Relaxed structures from a DFT study of SiMe3(NMe2) adsorbed on Ge(111), with one H on each top Ge atom

They can include metastable forms and reference structures, such as a clean host or a free molecule. Learned potentials proposed many of the starting structures, and made any amorphous part.

A slab (C5Ge54H33NSi), relaxed in r2SCAN+rVV10 with the first 27 atoms held:
94
Lattice="11.9997 0 0 -5.9999 10.3921 0 0 0 31" pbc="T T F"
H 0 0 5
H 4 0 5
H 8 0 5
H -2 3.464 5
H 2 3.464 5
H 6 3.464 5
H -4 6.928 5
H 0 6.928 5
H 4 6.928 5
Ge 0 0 6.541
Ge 4 0 6.541
Ge 8 0 6.541
Ge -2 3.464 6.541
Ge 2 3.464 6.541
Ge 6 3.464 6.541
Ge -4 6.928 6.541
Ge 0 6.928 6.541
Ge 4 6.928 6.541
Ge 0 2.309 7.358
Ge 4 2.309 7.358
Ge 8 2.309 7.358
Ge -2 5.773 7.358
Ge 2 5.773 7.358
Ge 6 5.773 7.358
Ge -4 9.237 7.358
Ge 0 9.237 7.358
Ge 4 9.237 7.358
Ge 0.002 2.307 9.796
Ge 4 2.308 9.792
Ge 8.003 2.31 9.792
Ge -1.996 5.773 9.795
Ge 2.002 5.77 9.793
Ge 6.004 5.776 9.794
Ge -4 9.237 9.797
Ge 0.001 9.236 9.793
Ge 4.003 9.236 9.796
Ge 2.004 1.153 10.617
Ge 6.004 1.155 10.601
Ge 10.001 1.154 10.612
Ge 0.004 4.615 10.614
Ge 4.006 4.617 10.603
Ge 8.004 4.618 10.61
Ge -1.998 8.082 10.614
Ge 2.003 8.079 10.605
Ge 6.003 8.082 10.622
Ge 6.006 1.155 13.036
Ge 4.011 4.619 13.039
Ge 8.007 4.619 13.049
Ge 2.003 8.077 13.043
Ge 1.999 1.149 13.058
Ge 10.005 1.149 13.051
Ge 0.007 4.613 13.056
Ge -1.995 8.082 13.055
Ge 6.003 8.093 13.067
Ge 4.012 0.003 13.828
Ge -1.995 3.459 13.834
Ge 2.017 3.463 13.827
Ge 6.008 3.461 13.827
Ge -3.994 6.926 13.838
Ge 0.007 6.923 13.834
Ge 4.003 6.923 13.831
Ge 1.999 10.384 13.821
Ge 0 0.007 13.859
H -0.027 0.048 15.404
H 4.048 0.008 15.37
H -1.996 3.463 15.378
H 2.043 3.476 15.369
H 6.006 3.455 15.37
H -3.98 6.91 15.381
H 0.015 6.926 15.377
H 3.984 6.904 15.373
H 1.974 10.367 15.362
H -4.031 9.536 16.531
H 5.927 8.258 16.594
H 9.655 1.063 16.694
H 0.365 2.646 16.849
H 2.117 0.63 17.473
C -4.298 10.014 17.485
C 5.683 8.724 17.56
H 4.596 8.771 17.636
N -5.736 10.047 17.638
C 9.674 1 17.785
C 0.283 2.559 17.935
H 9.091 0.126 18.08
H 9.156 1.88 18.175
H -0.303 3.41 18.291
H 6.054 8.053 18.349
H -3.799 9.443 18.282
Si 11.433 0.967 18.413
H 1.286 2.657 18.357
C 11.416 0.8 20.279
H 4.922 10.268 20.589
H 0.432 0.782 20.684
H 10.887 1.631 20.752

A slab (C5Ge54H33NSi), relaxed in r2SCAN+rVV10 with the first 27 atoms held:
94
Lattice="11.9997 0 0 -5.9999 10.3921 0 0 0 31" pbc="T T F"
H 0 0 5
H 4 0 5
H 8 0 5
H -2 3.464 5
H 2 3.464 5
H 6 3.464 5
H -4 6.928 5
H 0 6.928 5
H 4 6.928 5
Ge 0 0 6.541
Ge 4 0 6.541
Ge 8 0 6.541
Ge -2 3.464 6.541
Ge 2 3.464 6.541
Ge 6 3.464 6.541
Ge -4 6.928 6.541
Ge 0 6.928 6.541
Ge 4 6.928 6.541
Ge 0 2.309 7.358
Ge 4 2.309 7.358
Ge 8 2.309 7.358
Ge -2 5.773 7.358
Ge 2 5.773 7.358
Ge 6 5.773 7.358
Ge -4 9.237 7.358
Ge 0 9.237 7.358
Ge 4 9.237 7.358
Ge 0.004 2.309 9.796
Ge 4.001 2.306 9.793
Ge 8.004 2.312 9.794
Ge -1.999 5.773 9.797
Ge 2.001 5.772 9.794
Ge 6.003 5.772 9.796
Ge -3.998 9.235 9.796
Ge 0 9.236 9.793
Ge 4.003 9.238 9.792
Ge 2.004 1.151 10.616
Ge 6.007 1.154 10.603
Ge 10.004 1.154 10.61
Ge 0.003 4.617 10.614
Ge 4.003 4.615 10.606
Ge 8.003 4.618 10.621
Ge -1.996 8.08 10.619
Ge 2.004 8.083 10.601
Ge 6.001 8.081 10.612
Ge 6.011 1.155 13.039
Ge 10.007 1.154 13.049
Ge 4.003 4.613 13.044
Ge 2.006 8.083 13.036
Ge 2.007 1.149 13.058
Ge 0.005 4.618 13.056
Ge 8.003 4.628 13.066
Ge -2.001 8.077 13.062
Ge 6.005 8.077 13.051
Ge -1.995 3.462 13.837
Ge 2.007 3.459 13.835
Ge 6.003 3.459 13.83
Ge 0.013 6.93 13.829
Ge 3.999 6.921 13.822
Ge -5.996 10.386 13.835
Ge -1.982 10.391 13.828
Ge 2.008 10.389 13.827
Ge -4.001 6.933 13.861
H 4.048 0.015 15.369
H -1.982 3.446 15.38
H 5.986 3.442 15.373
H 2.014 3.462 15.378
H 0.051 6.937 15.371
H 3.976 6.908 15.363
H 7.967 6.967 15.406
H 2.006 10.383 15.37
H 6 10.39 15.379
H -2.048 6.032 16.527
H 7.914 4.77 16.644
H 5.618 7.935 16.777
H -3.673 9.549 16.788
H -1.876 7.535 17.436
C -2.298 6.531 17.475
C 7.677 5.256 17.601
N -3.732 6.577 17.649
H 6.591 5.312 17.681
C 5.681 7.918 17.868
C -3.71 9.487 17.878
H 5.109 7.058 18.223
H 5.18 8.815 18.242
H -4.282 10.346 18.238
H -1.79 5.972 18.276
H -2.691 9.595 18.256
H 8.049 4.598 18.401
Si -4.536 7.904 18.426
C -4.479 7.783 20.295
H 7.043 6.864 20.646
H -3.449 7.78 20.662
H 7.004 8.623 20.768

A slab (C5Ge54H33NSi), relaxed in r2SCAN+rVV10 with the first 27 atoms held:
94
Lattice="11.9997 0 0 -5.9999 10.3921 0 0 0 31" pbc="T T F"
H 0 0 5
H 4 0 5
H 8 0 5
H -2 3.464 5
H 2 3.464 5
H 6 3.464 5
H -4 6.928 5
H 0 6.928 5
H 4 6.928 5
Ge 0 0 6.541
Ge 4 0 6.541
Ge 8 0 6.541
Ge -2 3.464 6.541
Ge 2 3.464 6.541
Ge 6 3.464 6.541
Ge -4 6.928 6.541
Ge 0 6.928 6.541
Ge 4 6.928 6.541
Ge 0 2.309 7.358
Ge 4 2.309 7.358
Ge 8 2.309 7.358
Ge -2 5.773 7.358
Ge 2 5.773 7.358
Ge 6 5.773 7.358
Ge -4 9.237 7.358
Ge 0 9.237 7.358
Ge 4 9.237 7.358
Ge 0.001 2.307 9.794
Ge 4.003 2.308 9.792
Ge 8.003 2.309 9.796
Ge -2 5.772 9.793
Ge 2.002 5.773 9.796
Ge 6.001 5.772 9.796
Ge -4 9.235 9.792
Ge 0.007 9.236 9.793
Ge 4.001 9.234 9.797
Ge 2.004 1.152 10.604
Ge 6.004 1.153 10.609
Ge 10.003 1.151 10.614
Ge 0.002 4.616 10.606
Ge 4.003 4.614 10.612
Ge 8.002 4.617 10.615
Ge -1.995 8.084 10.599
Ge 2.004 8.079 10.622
Ge 6.003 8.081 10.616
Ge 2.006 1.151 13.041
Ge 6.006 1.153 13.048
Ge 0 4.615 13.043
Ge -1.992 8.085 13.033
Ge 10.005 1.149 13.056
Ge 4.002 4.619 13.051
Ge 8.003 4.619 13.058
Ge 2.013 8.071 13.068
Ge 6 8.075 13.057
Ge -1.995 3.46 13.835
Ge 2 3.458 13.823
Ge 6.003 3.46 13.836
Ge -3.984 6.933 13.825
Ge -0.002 6.922 13.826
Ge -5.988 10.388 13.831
Ge -1.993 10.389 13.826
Ge 2.003 10.387 13.836
Ge 4.012 6.916 13.859
H 0.034 0.013 15.373
H 7.995 0.013 15.38
H 1.98 3.446 15.365
H -1.986 3.462 15.378
H 6.004 3.45 15.379
H -3.95 6.95 15.366
H -0.036 6.911 15.368
H 4.036 6.876 15.404
H -1.994 10.382 15.369
H 2.029 7.835 16.522
H 4.079 9.094 16.545
H 6.356 5.928 16.715
H 3.649 4.333 16.848
H 1.877 6.363 17.486
C 2.298 7.369 17.481
C 4.325 8.645 17.518
N 3.736 7.329 17.627
H 5.412 8.594 17.59
C 6.326 5.988 17.805
C 3.717 4.426 17.934
H 6.906 6.862 18.109
H 6.84 5.107 18.198
H 4.299 3.576 18.302
H 2.709 4.329 18.344
H 1.807 7.954 18.273
H 3.961 9.336 18.294
Si 4.561 6.021 18.415
C 4.557 6.194 20.281
H 5.044 7.122 20.593
H 3.538 6.208 20.676
H 5.087 5.367 20.762

A slab (C5Ge54H33NSi), relaxed in r2SCAN+rVV10 with the first 27 atoms held:
94
Lattice="11.9997 0 0 -5.9999 10.3921 0 0 0 31" pbc="T T F"
H 0 0 5
H 4 0 5
H 8 0 5
H -2 3.464 5
H 2 3.464 5
H 6 3.464 5
H -4 6.928 5
H 0 6.928 5
H 4 6.928 5
Ge 0 0 6.541
Ge 4 0 6.541
Ge 8 0 6.541
Ge -2 3.464 6.541
Ge 2 3.464 6.541
Ge 6 3.464 6.541
Ge -4 6.928 6.541
Ge 0 6.928 6.541
Ge 4 6.928 6.541
Ge 0 2.309 7.358
Ge 4 2.309 7.358
Ge 8 2.309 7.358
Ge -2 5.773 7.358
Ge 2 5.773 7.358
Ge 6 5.773 7.358
Ge -4 9.237 7.358
Ge 0 9.237 7.358
Ge 4 9.237 7.358
Ge 0.002 2.307 9.794
Ge 4.002 2.307 9.794
Ge 8.002 2.307 9.795
Ge -1.998 5.77 9.795
Ge 2.002 5.772 9.796
Ge 6.001 5.77 9.795
Ge -3.998 9.233 9.79
Ge 0.003 9.235 9.794
Ge 4.001 9.235 9.794
Ge 2.004 1.148 10.604
Ge 6.003 1.152 10.611
Ge 10.004 1.152 10.611
Ge 0.004 4.615 10.614
Ge 4.003 4.615 10.615
Ge 8.003 4.615 10.613
Ge -1.998 8.08 10.607
Ge 2.004 8.081 10.615
Ge 6.004 8.079 10.608
Ge 2.005 1.144 13.041
Ge -1.995 8.077 13.044
Ge 6.003 8.076 13.046
Ge 6.004 1.152 13.052
Ge 10.006 1.152 13.051
Ge 0.006 4.614 13.055
Ge 4.004 4.614 13.057
Ge 8.005 4.614 13.054
Ge 2.005 8.079 13.055
Ge 2.006 3.447 13.826
Ge -1.994 3.459 13.838
Ge 6.006 3.459 13.839
Ge -3.994 6.924 13.831
Ge 0.005 6.926 13.829
Ge 4.006 6.925 13.832
Ge -5.993 10.384 13.83
Ge -1.994 10.384 13.83
Ge 2.006 10.39 13.833
H 8.009 0.007 15.376
H 2.007 3.411 15.365
H -1.993 3.455 15.381
H 6.01 3.456 15.382
H -3.991 6.926 15.374
H -0.003 6.934 15.365
H 4.017 6.934 15.369
H -5.988 10.384 15.373
H -1.995 10.383 15.373
H 0.327 4.867 16.578
H 3.654 4.858 16.589
H 0.788 8.832 17.091
H 3.23 8.822 17.111
C 0.445 4.744 17.656
C 3.526 4.727 17.665
N 1.998 7.23 17.712
H -0.095 7.438 17.718
H 4.091 7.422 17.755
H 0.5 3.671 17.862
H 3.456 3.654 17.862
C 0.803 8.042 17.853
C 3.195 8.033 17.873
H -0.462 5.117 18.138
H 4.432 5.086 18.158
Si 1.988 5.589 18.291
H 0.739 8.536 18.837
H 3.245 8.527 18.858
C 1.981 5.501 20.165
H 1.98 4.467 20.518
H 1.098 5.991 20.583
H 2.862 5.991 20.589
